Calculated properties

InF₃ (011̄2) surface, top In atom (originally bonded to 6 F) carrying 1 CH3CN, cell area 1.17 nm²
functional: r2SCAN+rVV10
Bader charge of the In atom: 2.22 e
total Bader charge on the ligands: 0.12 e
outward displacement of the In atom: 0.05 Å
minimum In-surface bond length: 2.05 Å
CN of In to the surface (remaining bonds, excluding ligands): 5